Computed values

At the DSH level, MgZnBiSbN4 (Pc) (-1% biaxial strain in the (001) plane) shows a strong-absorption onset (α = 10 μm⁻¹) of 2.470 eV, a R at 589 nm of 26.65 %, an index of refraction n for 589 nm light of 3.135, an extinction coefficient k at 589 nm of 0.001, an index of refraction n for 193 nm light of 2.189 and an extinction coefficient k at 193 nm of 1.494.
At the HSE06 level, Ca5B3O9F (Cm) (+2.25% shear strain between [100] and [010]) shows a strong-absorption onset (α = 10 μm⁻¹) of 7.893 eV, a R at 589 nm of 5.892 %, an index of refraction n for 589 nm light of 1.641, an extinction coefficient k at 589 nm of 0.000, an index of refraction n for 193 nm light of 1.853 and an extinction coefficient k at 193 nm of 0.001.
According to r2SCAN, SrZnF₄ (I4₁/a) (ε_biax = +1.5% in the (100) plane, all other strains zero) has a strong-absorption onset (α = 10 μm⁻¹) of 7.002 eV, a R at 589 nm of 3.659 %, an index of refraction n for 589 nm light of 1.473, an extinction coefficient k at 589 nm of 0.000, an index of refraction n for 193 nm light of 1.652 and an extinction coefficient k at 193 nm of 0.096. Experimentally, unstrained SrZnF4 (I41/a) has a refractive index of 1.455 (at 589 nm, mean index of uniaxial crystal).
According to SOGGA11, Zr2N2Te (Immm) (+3% biaxial strain in the (001) plane, other dimensions held) has a strong-absorption onset (α = 10 μm⁻¹) of 2.204 eV, a R at 589 nm of 35.88 %, an index of refraction n for 589 nm light of 3.954, an extinction coefficient k at 589 nm of 0.350, an index of refraction n for 193 nm light of 2.043 and an extinction coefficient k at 193 nm of 1.662.
According to SCAN+rVV10, Ca2YSbO6 (Fm-3m) has a strong-absorption onset (α = 10 μm⁻¹) of 5.572 eV, a R at 589 nm of 10.37 %, an index of refraction n for 589 nm light of 1.950, an extinction coefficient k at 589 nm of 0.000, an index of refraction n for 193 nm light of 2.811 and an extinction coefficient k at 193 nm of 1.179.
At the PBEsol level, ilmenite-type CuVO3 (R-3) shows a strong-absorption onset (α = 10 μm⁻¹) of 0.856 eV, a R at 589 nm of 55.62 %, an index of refraction n for 589 nm light of 2.345, an extinction coefficient k at 589 nm of 3.154, an index of refraction n for 193 nm light of 2.266 and an extinction coefficient k at 193 nm of 0.794.
According to mTASK, Cd₂Pb₃S₃Se₂ (R3̄m) has a strong-absorption onset (α = 10 μm⁻¹) of 2.700 eV, a R at 589 nm of 29.93 %, an index of refraction n for 589 nm light of 3.415, an extinction coefficient k at 589 nm of 0.024, an index of refraction n for 193 nm light of 1.113 and an extinction coefficient k at 193 nm of 2.081.
At the optB88-vdW+U level, Zn₈SeTe₇ (Pmm2) shows a strong-absorption onset (α = 10 μm⁻¹) of 2.391 eV, a R at 589 nm of 30.87 %, an index of refraction n for 589 nm light of 3.480 and an index of refraction n for 193 nm light of 1.389.
According to r2SCANh, Sr₂CrTaO₆ (P4/mbm) (remark: not the ground state) has a strong-absorption onset (α = 10 μm⁻¹) of 4.475 eV, a R at 589 nm of 13.35 %, an index of refraction n for 589 nm light of 2.151, an extinction coefficient k at 589 nm of 0.001, an index of refraction n for 193 nm light of 2.624 and an extinction coefficient k at 193 nm of 0.770.
According to HSE06, Ba₃GeO₄ (P4/mmm) has a strong-absorption onset (α = 10 μm⁻¹) of 3.321 eV, a R at 589 nm of 14.07 %, an index of refraction n for 589 nm light of 2.149, an extinction coefficient k at 589 nm of 0.296, an index of refraction n for 193 nm light of 2.063 and an extinction coefficient k at 193 nm of 0.915.
At the HSE06 level, Ba2Sc2O5 (P21/c) shows a strong-absorption onset (α = 10 μm⁻¹) of 6.171 eV, a R at 589 nm of 7.644 %, an index of refraction n for 589 nm light of 1.764, an extinction coefficient k at 589 nm of 0.000, an index of refraction n for 193 nm light of 2.405 and an extinction coefficient k at 193 nm of 0.231.
At the HSE06 level, CdGeO₃ (R3̄c) shows a strong-absorption onset (α = 10 μm⁻¹) of 4.504 eV, a R at 589 nm of 11.63 %, an index of refraction n for 589 nm light of 2.035, an extinction coefficient k at 589 nm of 0.000, an index of refraction n for 193 nm light of 2.307 and an extinction coefficient k at 193 nm of 0.459.
At the B3PW91 level, Ba₂BiSbO₆ (Cm) shows a strong-absorption onset (α = 10 μm⁻¹) of 2.770 eV, a R at 589 nm of 20.19 %, an index of refraction n for 589 nm light of 2.611, an index of refraction n for 193 nm light of 2.076 and an extinction coefficient k at 193 nm of 0.725.
According to LDA, MgZnC (P4̄3m) has a strong-absorption onset (α = 10 μm⁻¹) of 2.280 eV, a R at 589 nm of 32.90 %, an index of refraction n for 589 nm light of 3.648, an extinction coefficient k at 589 nm of 0.378, an index of refraction n for 193 nm light of 1.932 and an extinction coefficient k at 193 nm of 2.897.
At the rev-vdW-DF2 level, HF₃ (P2₁/m) shows a strong-absorption onset (α = 10 μm⁻¹) of 3.244 eV, a R at 589 nm of 3.896 %, an index of refraction n for 589 nm light of 1.492, an extinction coefficient k at 589 nm of 0.000, an index of refraction n for 193 nm light of 1.493 and an extinction coefficient k at 193 nm of 0.044.
At the HSE06 level, Al4CO4 (Cmc21) (+1% uniaxial strain along [100]) shows a strong-absorption onset (α = 10 μm⁻¹) of 6.255 eV, a R at 589 nm of 7.266 %, an index of refraction n for 589 nm light of 1.738, an extinction coefficient k at 589 nm of 0.000, an index of refraction n for 193 nm light of 2.110 and an extinction coefficient k at 193 nm of 0.166. In experiments on unstrained Al4CO4 (orthorhombic), the refractive index is 1.985 (at 589 nm, least principal value).
At the r2SCAN level, β-MoSi₂ (under uniaxial strain of -0.5% in the [112̄0] direction) shows a strong-absorption onset (α = 10 μm⁻¹) of 1.342 eV, a R at 589 nm of 55.19 %, an index of refraction n for 589 nm light of 5.527, an extinction coefficient k at 589 nm of 2.594, an index of refraction n for 193 nm light of 2.534 and an extinction coefficient k at 193 nm of 3.666. Experimentally, unstrained MoSi2 (I4/mmm) has a refractive index of 4.752 (in the basal plane).
According to DD-r2SCANH, yavapaiite-type SrGeP₂O₈ (C2/m) has a strong-absorption onset (α = 10 μm⁻¹) of 9.724 eV, a R at 589 nm of 4.872 %, an index of refraction n for 589 nm light of 1.567, an extinction coefficient k at 589 nm of 0.000, an index of refraction n for 193 nm light of 1.649 and an extinction coefficient k at 193 nm of 0.000.
At the DD-PBE0 level, PbTiAs₂O₈ (C2/m) shows a strong-absorption onset (α = 10 μm⁻¹) of 5.063 eV, a R at 589 nm of 10.35 %, an index of refraction n for 589 nm light of 1.948, an extinction coefficient k at 589 nm of 0.000, an index of refraction n for 193 nm light of 2.150 and an extinction coefficient k at 193 nm of 0.760.
According to r2SCANh, Sb₂S₃ (P2₁/m) has a strong-absorption onset (α = 10 μm⁻¹) of 1.926 eV, a R at 589 nm of 45.85 %, an index of refraction n for 589 nm light of 5.015, an extinction coefficient k at 589 nm of 0.929, an index of refraction n for 193 nm light of 1.352 and an extinction coefficient k at 193 nm of 2.050. In experiments on Sb2S3 (Pnma), the refractive index is 3.308 (at 1550 nm, crystalline state, ellipsometry).
At the HSE06 level, RhBiSe (P2₁3) (pressure: 1.5 GPa) shows a strong-absorption onset (α = 10 μm⁻¹) of 1.432 eV, a R at 589 nm of 49.98 %, an index of refraction n for 589 nm light of 4.620, an extinction coefficient k at 589 nm of 2.316, an index of refraction n for 193 nm light of 1.239 and an extinction coefficient k at 193 nm of 2.081.
According to r2SCAN, MgHg₃Se₂Te₂ (Cmm2) has a strong-absorption onset (α = 10 μm⁻¹) of 1.776 eV, a R at 589 nm of 33.57 %, an index of refraction n for 589 nm light of 3.350, an index of refraction n for 193 nm light of 2.106 and an extinction coefficient k at 193 nm of 1.919.
At the LAK level, α-TeO₂ (P4₁2₁2) (+2% equibiaxial strain in (001)) shows a strong-absorption onset (α = 10 μm⁻¹) of 3.887 eV, a R at 589 nm of 15.51 %, an index of refraction n for 589 nm light of 2.300, an extinction coefficient k at 589 nm of 0.000, an index of refraction n for 193 nm light of 1.895 and an extinction coefficient k at 193 nm of 1.391. As measured, unstrained TeO2 (P41212) has a refractive index of 2.26 (at 633 nm).
At the GW (G0W0@HSE06) level, CdZrSi₂O₇ (C2) shows a strong-absorption onset (α = 10 μm⁻¹) of 7.403 eV, a R at 589 nm of 6.972 %, an index of refraction n for 589 nm light of 1.718, an extinction coefficient k at 589 nm of 0.000, an index of refraction n for 193 nm light of 1.978 and an extinction coefficient k at 193 nm of 0.000.
According to HSE06, LiBa4Nb3O12 (Im-3m) has a strong-absorption onset (α = 10 μm⁻¹) of 4.472 eV, a R at 589 nm of 13.20 %, an index of refraction n for 589 nm light of 2.141, an extinction coefficient k at 589 nm of 0.000, an index of refraction n for 193 nm light of 2.533 and an extinction coefficient k at 193 nm of 1.182.
At the HSE06 level, Al₆NP₄As (P3m1) (pressure: 8 GPa) shows a strong-absorption onset (α = 10 μm⁻¹) of 4.298 eV, a R at 589 nm of 22.45 %, an index of refraction n for 589 nm light of 2.800, an extinction coefficient k at 589 nm of 0.031, an index of refraction n for 193 nm light of 2.693 and an extinction coefficient k at 193 nm of 3.186.
At the HSE06 level, MnGaNO (Pca2₁) (in the ZnGaNO lattice) shows a strong-absorption onset (α = 10 μm⁻¹) of 4.870 eV, an index of refraction n for 589 nm light of 2.220, an index of refraction n for 193 nm light of 2.576 and an extinction coefficient k at 193 nm of 0.598.
At the PBEsol level, CdZnTe₂ (P4̄m2) (under uniaxial strain of +3% in the [110] direction, other dimensions fixed) shows a strong-absorption onset (α = 10 μm⁻¹) of 2.095 eV, a R at 589 nm of 33.94 %, an index of refraction n for 589 nm light of 3.725, an extinction coefficient k at 589 nm of 0.479, an index of refraction n for 193 nm light of 1.157 and an extinction coefficient k at 193 nm of 2.216.
At the r2SCAN-L level, SiGe (P4̄m2) (+0.5% equibiaxial strain in (100)) shows a strong-absorption onset (α = 10 μm⁻¹) of 2.028 eV, a R at 589 nm of 45.42 %, an index of refraction n for 589 nm light of 5.042, an extinction coefficient k at 589 nm of 0.671, an index of refraction n for 193 nm light of 0.831 and an extinction coefficient k at 193 nm of 2.660.
At the QSGW level, PbGe₃Te₄ (R3m) (pressure: 2 GPa) shows a strong-absorption onset (α = 10 μm⁻¹) of 1.224 eV, a R at 589 nm of 60.21 %, an index of refraction n for 589 nm light of 5.280, an extinction coefficient k at 589 nm of 3.693, an index of refraction n for 193 nm light of 0.974 and an extinction coefficient k at 193 nm of 2.088.
At the M06 level, CdPb₃SSe₃ (Amm2) (Amm2 ordering) shows a strong-absorption onset (α = 10 μm⁻¹) of 2.477 eV, a R at 589 nm of 37.18 %, an index of refraction n for 589 nm light of 4.118, an extinction coefficient k at 589 nm of 0.170, an index of refraction n for 193 nm light of 0.886 and an extinction coefficient k at 193 nm of 2.059.
According to r2SCAN, Lu2Pt2O7 (Fd-3m) has a strong-absorption onset (α = 10 μm⁻¹) of 3.188 eV, a R at 589 nm of 22.84 %, an index of refraction n for 589 nm light of 2.831, an extinction coefficient k at 589 nm of 0.000 and an index of refraction n for 193 nm light of 1.837.